Calculated properties

- ThTi2O6 (space group C2/m): HSE06 electronic permittivity 4.61, lowest optical vibration at Γ 112 cm⁻¹, highest vibration at Γ, with the longitudinal shift 832 cm⁻¹
- PaV<sub>3</sub>O<sub>6</sub> (space group R3, no. 146): r2SCAN volume 12 Å³/atom
- SiN<sub>2</sub> (space group Pa-3, no. 205), temperature: 300: HSE06 lattice thermal conductivity in its best direction at 300 K by the Boltzmann equation in HSE06 239.00 W/(m K), mean lattice thermal conductivity with one isotope of each element at 300 K by the Boltzmann equation in HSE06 258.87 W/(m K), share of the heat-carrying phonons' scattering that is by four-phonon collisions at 300 K by the Boltzmann equation in HSE06 1.8 %, free path beyond which half of the heat is carried at 300 K by the Boltzmann equation in HSE06 222.1 nm, lattice thermal conductivity along a at 300 K by the Boltzmann equation in HSE06 239.00 W/(m K), lattice thermal conductivity along b at 300 K by the Boltzmann equation in HSE06 239.00 W/(m K)
- Cu<sub>2</sub>HgGeSeS<sub>3</sub> (space group Cm, no. 8): r2SCANh net magnetic moment 0.0 μB/atom
- scheelite-type PbWO4 (space group I41/a): r2SCANh static dielectric constant 25; vs lab value: static permittivity = 21.4 (ceramic, microwave frequency)
- TbAl<sub>2</sub>Si<sub>2</sub>(10-13) (space group P-3m1, no. 164): r2SCAN+rVV10 surface energy 1.1 J/m2
- Ca<sub>5</sub>Si<sub>2</sub>Sb (space group I4/mcm, no. 140): PBEsol density 2.91 g/cm³, energy above competing phases -30 meV/atom, states at Fermi level 0.37 per eV per atom
- Sc2TiIr5B2 (space group P4/mbm): r2SCAN bulk modulus 252 GPa
- ZnInCl<sub>3</sub> (space group P1, no. 1): HSE06 calculated band gap 4.0 eV
- YTiO<sub>3</sub>F(001) (space group C2/m, no. 12): r2SCAN surface energy 0.7 J/m2
- Bi(N<sub>3</sub>)<sub>3</sub> (space group P-1, no. 2): Boltzmann equation in the hybrid HSE06+D3 mean width of the phonons, as a share of their frequency, at 300 K by the Boltzmann equation in HSE06 27.70 %
- CsGeTaS<sub>5</sub> (space group P-1, no. 2): r2SCAN calculated least direct gap 1.38 eV
- ordered Sc<sub>0.25</sub>Al<sub>0.75</sub>N (space group Amm2, no. 38), temperature: 300: HSE06 lattice thermal conductivity in its best direction at 300 K by the Boltzmann equation in HSE06 122.04 W/(m K), mean lattice thermal conductivity with one isotope of each element at 300 K by the Boltzmann equation in HSE06 89.79 W/(m K), share of the heat-carrying phonons' scattering that is by four-phonon collisions at 300 K by the Boltzmann equation in HSE06 2.0 %, free path beyond which half of the heat is carried at 300 K by the Boltzmann equation in HSE06 91.1 nm, lattice thermal conductivity along a at 300 K by the Boltzmann equation in HSE06 122.04 W/(m K), lattice thermal conductivity along b at 300 K by the Boltzmann equation in HSE06 74.28 W/(m K)
- Cs<sub>2</sub>ReCl<sub>6</sub> (space group Fm-3m, no. 225), gap: HSE06, wavelength: 589, thickness: 500: r2SCAN+rVV10 calculated Kane energy of the transition across the least direct gap 0.01 eV
- pyrochlore Lu<sub>2</sub>Ti<sub>2</sub>O<sub>7</sub>, bands: hse06, direction: fastest, kelvin: 300, field: 300, length: 50, mass: 1.75: ensemble Monte Carlo (on r2SCAN's valleys corrected by HSE06, with an input set by hand) (remark: with an input chosen by hand, with imaginary phonons left out) maximum drift velocity of electrons 0.52 10⁷ cm/s, field at which electrons reach 90% of their maximum velocity 1600 kV/cm, fall of the electrons' velocity between the field of its maximum and twice that field 8 %, drift velocity of electrons at 300 kV/cm 0.23 10⁷ cm/s, mean energy of electrons at 300 kV/cm 0.052 eV, mean velocity of electrons over their first 50 nm at 300 kV/cm 0.229 10⁷ cm/s
- LaNiAg (space group Cmcm, no. 63): r2SCAN volume 21 Å³/atom
- InSiS<sub>3</sub> (space group P-31m, no. 162): optB86b-vdW formation energy -0.6 eV/atom
- Ruddlesden–Popper Sr<sub>3</sub>V<sub>2</sub>O<sub>7</sub>: r2SCAN+U volume 13 Å³/atom
- Li<sub>3</sub>RhH<sub>4</sub> (space group Cmcm, no. 63): r2SCAN net magnetic moment 0.0 μB/atom
- LaHf2F11 (space group Ibam), (011) surface: r2SCAN+rVV10 surface energy 0.7 J/m2
- SrPtZn(101) (space group Pnma, no. 62): LDA surface energy 0.8 J/m2
- Sc<sub>5</sub>O<sub>5</sub>N (space group Cm, no. 8): r2SCAN formation energy -3.2 eV/atom
- KLaSi(CN2)4 (space group P21212): r2SCAN+rVV10 formation energy -0.6 eV/atom
- Cu2ZnSiSe2S2 (space group Pmn21), (010) surface: r2SCAN surface energy 0.3 J/m2
- CuIn<sub>2</sub>AsS<sub>2</sub> (space group I-4m2, no. 119): r2SCAN+rVV10 free path beyond which half of the heat is carried at 300 K by the Boltzmann equation in r2SCAN 106.3 nm, share of the heat-carrying phonons' scattering that is by four-phonon collisions at 300 K by the Boltzmann equation in r2SCAN 20.7 %
- ZnGeAsP (space group I2<sub>1</sub>2<sub>1</sub>2<sub>1</sub>, no. 24): r2SCAN formation energy -0.3 eV/atom
- carlfriesite (CaTe<sub>3</sub>O<sub>8</sub>): HSE06 calculated least direct gap 3.77 eV, calculated band gap with spin-orbit coupling 3.65 eV
- Nd<sub>5</sub>CuBi<sub>3</sub>(21-30) (space group P6<sub>3</sub>/mcm, no. 193): r2SCAN+rVV10 work function 3.6 eV
- Si2BP (space group I-42d): strained cells' levels (r2SCAN, without spin-orbit coupling) electrons' deformation potential 3.1 eV
- GaCrO<sub>3</sub>(001) (space group C2/c, no. 15): r2SCAN+U surface energy 1.4 J/m2
- CaZn<sub>5</sub> (space group P6/mmm, no. 191): r2SCAN volume 17 Å³/atom
- MAX-phase Ti<sub>2</sub>GeC: fully quasi-harmonic phonons in HSE06 (with r2SCAN's k-mesh correction) mean linear thermal expansion at 300 K in the full quasi-harmonic approximation by HSE06 8.0 10⁻⁶/K; vs lab value: linear thermal expansion coefficient = 8.6 10⁻⁶/K (211 MAX phase, along c, high-temperature diffraction)